compound  symmetry  case  theory  remark  result
thermal ALD of MoSi2 on Si-terminated tetragonal MoSi2(112) from MoF6, then SiCl4, then H2  -  doses: 10 Pa for 2 s then 100 Pa for 10 s then 100 Pa for 10 s, with 5 s purges  a mean-field microkinetic model on optB88-vdW//rev-vdW-DF2 (worse than guessing on published processes)  this model missed its lab check; saturation is unsure, as dense layers rebuild the surface; no growth of MoSi2; that may be false, as this functional puts deposition too far uphill  net Mo deposition per ALD cycle at 400 °C 0.00 atoms/nm²; net Si deposition per ALD cycle at 400 °C 0.00 atoms/nm²
Si₄O₅N₂ on a Si(001) substrate  -  Si dangling bond (backed by three Si, a model of the Pb1 centre) with added OH near the interface, 1.1 Å from interface 2 on the Si side  HSE06  one site in one model; shallow levels aren't counted; a lower structure may be missing  stable charge state throughout the Si band gap 0.00 e
diamond cubic silicon  -  complex formed by a substitutional In dopant and interstitial Co, energetically preferred configuration in each charge state  HSE06  -  relaxation volume in charge state 0 14.7 Å³; strain derivative of the formation energy in charge state 0 under tensile biaxial strain in the (001) plane -113 meV/%; rate of change of the formation energy with uniaxial-stress tensile strain along [110], q = 0, lowest value over orientations -66 meV/%; strain derivative of the defect formation energy for uniaxial stress along [110] (tensile strain positive), charge state 0, maximum over defect orientations -40 meV/%
loss of H⁺ from gas-phase GaHI₂⁺ leaving neutral GaI₂  -  -  ωB97M-V//ωB97X-D3(BJ)  not checked against measurements  energy change on dissociation at 0 K 7.22 eV
amorphous Si₃N₄ film surface with NH₂ and NH site densities of 4.3 and 4.3 nm⁻², respectively  -  reaction [C2H3O2]* + RuCpEt(CO)2 → [C2H3O2]Ru(C5H5)Et(CO)* + CO (RuCpEt(CO)2 = dicarbonyl(cyclopentadienyl)(ethyl)ruthenium) at a full inhibitor layer of acetic acid (bound by AcOH + NH2* → C2H3O2* + NH3; 4.3 per nm²), less one molecule per cell,, 1.16 nm² of surface per supercell  ωB97M-V//r2SCAN+rVV10  not checked against measurements; an unconfirmed saddle; its edge-sharing tetrahedra may be unusually reactive; one patch of a glass that a learned potential made; the slab has a lower form  ΔE‡ relative to the separated reactants 1.76 eV; activation barrier relative to the adsorbed state 2.70 eV
pair of neutral Sc and Ba atoms in vacuum  -  lowest-energy state found, classical scattering from the repulsive branch, Ba incident on Sc at rest, as a function of laboratory energy  scalar-relativistic r2SCAN  not checked against measurements  nuclear stopping power per unit atomic number density at 405 eV 736 eV Å²; nuclear stopping power per unit atomic number density at 1216 eV 1330 eV Å²; nuclear stopping power per unit atomic number density at 4055 eV 2230 eV Å²; nuclear stopping power per unit atomic number density at 12164 eV 3410 eV Å²
wurtzite gallium nitride  -  Mn at the Ga position, charge -1, spin 5/2, about C3v symmetry, nucleus: N with 3 Ga at 1.90 to 1.91 Å and 1 Mn at 2.07 Å, 2.07 Å from the atom with the most spin, mean of 3 alike  HSE06  -  p-orbital spin population in the atom's PAW sphere 0.017 electrons
amorphous InGaZnO₄  -  O atom (bonded to 2 In and 2 Zn; 3.84 Å from the defect) at an O vacancy holding one H (charge +1; as H on metal; the missing O was bonded to 1 In, 1 Ga and 2 Zn; nearest metals Ga at 1.9 Å, In at 2.3 Å, Zn at 2.6 Å, Zn at 3.1 Å and In at 3.6 Å)  HSE06 on r2SCAN geometries  such values missed their lab check; a learned potential made the glass; includes a lasting rearrangement of the glass  C_Q (e²qQ/h) of ¹⁷O 2.79 MHz
reaction Mo(CH2CHCH2)(Cp)* → Mo(CH2CHCH2)* + (Cp)* on Mo(321)  -  -  rev-vdW-DF2  this method missed its lab check; the barrier may be too low, as DFT didn't follow the whole path; the barrier may be far too high, as the path may not begin at the reactant's lowest pose  reaction barrier measured from the adsorbed reactant 0.97 eV
low-density amorphous form of SiO₂  -  one Xe atom, bottleneck of one cell, ring = 10 Si + 10 O, d(bottleneck center–nearest atom) = 2.04 Å in the unperturbed host, guest–host d_min = 2.93 Å for Xe···O  rev-vdW-DF2 on r2SCAN+rVV10 geometries  not checked against measurements; the glass is a bond-switching model  permeation activation energy E_P (maximum along the most favorable pathway through the glass, measured from the free gas) 1.52 eV; overall diffusion barrier along the optimal minimum-energy path (MEP) through the glass, referenced to the lowest-energy site 1.83 eV
the gas-phase dissociation ZrF3(OH) → ZrF3 + OH  -  -  r2SCAN-D4//ωB97X-D3(BJ)  not checked against measurements  dissociation energy at 0 K 5.41 eV
native copper oxide modeled as Cu₂O(100) with 5.6 bridging OH nm⁻²  -  reaction [C4H9S]* + Ru(EtCp)2 → EtCp* + [C4H9S]Ru(EtCp) (Ru(EtCp)2 = bis(ethylcyclopentadienyl)ruthenium) at a full inhibitor layer of butanethiol (bound by BuSH + OH* → C4H9S* + H2O; 5.6 per nm²), less one molecule per cell,, 1.43 nm² of surface per supercell  HSE06-D3(BJ)//r2SCAN+rVV10  not checked against measurements; a structure isn't fully relaxed; a surface atom is drawn up, over an unknown barrier; from a constrained structure, not a true saddle  ΔE‡ relative to the separated reactants 4.46 eV; activation barrier relative to the adsorbed state 5.14 eV
TiO₂ (rutile phase, 8-f.u. supercell, 1 Ti replaced with Zr)  -  P1 phase, epitaxially strained in the (101) plane to match MoO₂, axes of the ideal rutile parent cell  PBEsol  the same calculation in r2SCAN+rVV10 missed its lab check; for one orientation of the dopants; the cell is polar, so this may be a frozen ferroelectric's response; r2SCAN+rVV10 missed a lab check of how strain shifts anatase's soft mode; undoped rutile TiO2 comes out much too soft  soft-mode frequency along the a axis 73 cm-1; frequency of the soft mode polarized along b 47 cm-1; soft TO mode frequency for E ∥ c 73 cm-1; soft-mode fraction of the ionic dielectric tensor component ε_ion,aa 0.31; soft-mode dielectric strength normalised to the sum over all polar phonons (E ∥ b) 0.32; proportion of the ionic dielectric response along c arising from the soft phonon 0.14
aqueous reaction with reactants H₂O₂ and GeH(OH)₂(GeH₃) and products H₂O and GeH(OH)₂(OGeH₃)  -  undissociated solutes at 1 mol L⁻¹ in pure water, no explicit solvent molecules  ωB97M-V/C-PCM//B3LYP-D4  checked against only a few measurements  change in Gibbs energy on reaction at 25 °C -374.1 kJ mol⁻¹
[TiO(H₂O)₅]²⁺ + HF ⇌ [TiF(OH)(H₂O)₄]²⁺ + H₂O in water  -  -  PBE0-D3(BJ)/SMD//B3LYP-D4 with 12 explicit outer waters  not checked against measurements, and ωB97M-V/SMD's mean absolute error on binding constants is 1.8 log units; a structure keeps a stray imaginary mode  base-10 logarithm of the equilibrium constant at 25 °C 5.8
bare RuAl(110)  -  F atom (bonded to N; one of 3 alike) of intact adsorbed NF3, coverage 1.00 per nm²  r2SCAN ΔSCF on r2SCAN+rVV10 geometries  its lab check passed, but had no case like this; at best metastable, as a reacted form is lower  F 1s core-electron binding energy (CEBE) from E_F on a scale anchored to one measured line 685.18 eV
amorphous In₂O₃  -  72 In atoms, non-defective cell, melt-quench realization 1  r2SCAN  not checked against measurements; a learned potential made the glass  σ of the initial-state In 1s CLS over atoms 0.20 eV; lowest In 1s binding energy relative to the mean over In atoms (initial state) -0.47 eV; largest upward shift of the In 1s core-level binding energy from its site-averaged value (initial-state model) 0.43 eV
gas-phase reaction Ir(hfac)(chd) + H2 → IrH(chd) + Hhfac  -  chd: 1,3-cyclohexadiene, hfac: hexafluoroacetylacetonato  transition-state theory on r2SCAN-D4//PBE0-D3(BJ)  not checked against measurements; the saddle lies below the separated products; oxidative addition wasn't searched  log10 of the pseudo-first-order rate constant in s⁻¹ at 100 Pa of co-reactant and 200 °C -9.3; log10 of the pseudo-first-order rate constant in s⁻¹ at 100 Pa of co-reactant and 300 °C -5.8; log10 of the pseudo-first-order rate constant in s⁻¹ at 100 Pa of co-reactant and 400 °C -3.3
nickel monosilicide  Pnma  interstitial Mg (Mgᵢ) diffusion, short axis b, intermediate axis a, long axis c  PBEsol on r2SCAN geometries  not checked against measurements  migration energy along [010] 1.68 eV; 3D migration barrier 1.96 eV; E_sol of Mg at the highest saddle point (μ_Mg = E_bulk) 4.70 eV; true interstitial energy above the ground-state configuration on a host lattice site 0.42 eV; interstitial migration energy E_m along a path that never takes a substitutional site 1.73 eV
clean TiN(100)  -  reaction [C6H5S]* + Ru(EtCp)2 → EtCp* + [C6H5S]Ru(EtCp) (Ru(EtCp)2 = bis(ethylcyclopentadienyl)ruthenium) at a full inhibitor layer of benzenethiol (bound by PhSH → C6H5S* + ½ H2; 2.8 per nm²), less one molecule per cell,, 1.78 nm² periodic slab, gas held at 10 Pa  transition-state theory on r2SCAN+rVV10  not checked against measurements; a lower path may exist; from a constrained structure, not a true saddle; its electronic state is in doubt; with estimated vibrations  Arrhenius activation energy of the reaction from the adsorbed state at 250 °C 3.06 eV; log10 of the frequency factor for reaction of the adsorbed molecule in s⁻¹ at 250 °C 13.5; base-10 logarithm of the unimolecular rate constant from the adsorbed state in s⁻¹ at 250 °C -15.9
amorphous Ga₂O₃  -  O atom (bonded to 3 Ga; to 4 Ga without the defect; 2.69 Å from the defect) at an O vacancy (charge +2; the missing O was bonded to 4 Ga; nearest metals Ga at 1.9 Å, Ga at 2.1 Å, Ga at 2.4 Å, Ga at 2.6 Å and Ga at 3.1 Å)  r2SCAN  not checked against measurements; a learned potential made the glass; without the cell's charged background, about 0.2 eV higher per unit of positive charge; with the core hole its sign may differ  initial-state oxygen 1s core-electron binding energy minus its mean value in the film without defects -0.10 eV; change in the atom's initial-state O 1s binding energy on introducing the defect -0.13 eV
clean (001) facet of m-WO₃  -  ligand transfer O* + Hhfac → O-H* + hfac*, which hands hfac to a top W atom (originally bonded to 5 O), periodic surface cell, 1.08 nm² in area  RPBE//r2SCAN+rVV10  not checked against measurements  ΔE_ads before reaction (negative if bound) 0.75 eV
gas-phase reaction WCl6 + SiH4 → WHCl5 + SiH3Cl  -  -  ωB97M-V//PBE0-D3(BJ)  not checked against measurements  reaction enthalpy ΔH_r at T = 298 K -19.6 kJ mol⁻¹; reaction Gibbs energy, Δ_rG, at T = 298 K and p = 1 bar -34 kJ mol⁻¹; reaction Gibbs energy, Δ_rG, at T = 500 K and p = 1 bar -44 kJ mol⁻¹; reaction Gibbs energy, Δ_rG, at T = 700 K and p = 1 bar -54 kJ mol⁻¹
electron-attachment-induced cleavage of vapor-phase IrOCl₂ into neutral IrOCl and the atomic chlorine anion  -  -  ωB97M-V//ωB97X-D3(BJ)  not checked against measurements  thermochemical threshold E_th(0 K) -0.61 eV
reaction Ti(N(CH3)2)Cl2* → Ti(N(CH3)2)Cl* + Cl* on Al-terminated Al3Ti(110)  -  -  r2SCAN+rVV10//rev-vdW-DF2  this method puts whole depositions too far uphill; may include the slab's own magnetism; the program warned about an electronic state  reaction energy at infinite separation of the adsorbed species 0.26 eV
nickel monoaluminide  Pm-3m  B bound to the Ni vacancy, 8 Al and 6 Ni around the boron atom  r2SCAN+rVV10 on rescaled r2SCAN geometries  not checked against measurements  E_b of interstitial B to the vacancy (no ZPE, E_b > 0 for attraction) 1.41 eV; energy released when the vacancy captures an interstitial B atom (positive if exothermic, with r²SCAN zero-point correction) 1.49 eV
GaH₃(AsH₃) → GaH₂(AsH₃) + H (gas phase)  -  -  PBE0-D3(BJ)//ωB97X-D3(BJ)  not checked against measurements  dissociation energy at 0 K 3.29 eV
gas-phase reaction WCl5(OH2) → WCl5 + H2O  -  -  a collision-limit estimate on ωB97M(2)//PBE0-D3(BJ)  not checked against measurements; spin-orbit coupling is treated only roughly  log10 k_∞ (s⁻¹), upper bound, 200 °C 9.5; log10 k_∞ (s⁻¹), upper bound, 300 °C 10.7; log10 k_∞ (s⁻¹), upper bound, 400 °C 11.4
a-In-Ga-O (cation ratio In:Ga = 2:1)  -  H atom (neighbours Ga at 1.72 Å (which has 4 O), In at 2.01 Å (4 O); nearest O at 2.48 and 2.56 Å) at an O vacancy holding one H (charge +1; as H on metal; the missing O was bonded to 1 In and 2 Ga; nearest metals Ga at 2.1 Å, Ga at 2.5 Å, In at 3.1 Å, Ga at 3.2 Å and Ga at 3.6 Å)  HSE06 on r2SCAN geometries  such values missed their lab check, which had only other elements; a learned potential made the glass  ²H quadrupolar coupling constant (C_Q) 0.061 MHz; η_Q 0.18
the gas-phase reaction WO2I2 → WO2I + I  -  -  PBE0-D3(BJ)  not checked against measurements  reaction enthalpy Δ_rH at T = 298 K 311.1 kJ mol⁻¹; Δ_rS(298 K, 1 bar) 148 J/(mol K)
pristine Ru(0001)  -  reaction C2H5O* + H2O → EtOH + OH* at a full inhibitor layer of ethanol (bound by EtOH → C2H5O* + ½ H2; 5.7 per nm²), 1.57 nm² periodic slab, gas held at 10 Pa  transition-state theory on optB88-vdW//r2SCAN+rVV10  r2SCAN+rVV10 missed its lab check on layers' densities and losses; a barrierless path may exist; includes a rearrangement of the surface; the loss may only thin the layer  log10(net TOF / s⁻¹) at 150 °C, without competing reactions 1.1; log10(net TOF / s⁻¹) at 250 °C, without competing reactions 2.0; log10(net TOF / s⁻¹) at 350 °C, without competing reactions 2.3; log10(net TOF / s⁻¹) at 450 °C, without competing reactions 2.2
dissociation of Si(O)HBr⁻ into SiHBr⁻ and O in the gas phase  -  -  ωB97M-V//ωB97X-D3(BJ)  not checked against measurements  energy change on dissociation at 0 K 6.06 eV